{"compound": "CaCo2Sb2", "space_group": "I4/mmm", "method": "r2SCAN", "net spin moment [μ_B/atom]": 0.36}